La₄PtZn₂Pd in Pmm2, No. 25 by HSE06 → V/N 27.0 Å³ per atom
Zr5Al4 in P63/mcm by HSE06 → V/N 19.7 Å³ per atom
Sn5STe4 in R-3m, at 4 GPa by GGA-PBEsol → V/N 27.4 Å³ per atom
NaBi₂TaO₆ in R3, No. 146, R3 order with 29% unlike pairs by HSE06 → V/N 14.5 Å³ per atom